First-principles data

formula & case & functional & remark & log10 of the rate constant of the forward reaction in s⁻¹ at 200 °C & log10 of the rate constant of the forward reaction in s⁻¹ at 300 °C & log10 of the rate constant of the forward reaction in s⁻¹ at 400 °C \\
\hline
the reaction CH3CH(CH3)OH* → CH3CH(CH3)O* + H* on Ir(111) precovered with 1.9 (MeCp) per nm² & 1.61 nm² cell & harmonic transition-state theory on optB88-vdW//rev-vdW-DF2 & the same calculation in rev-vdW-DF2 missed its lab check on clean surfaces' barriers; may be too fast, as any rise to the separated fragments isn't counted & 6.9 & 7.7 & 8.3 \\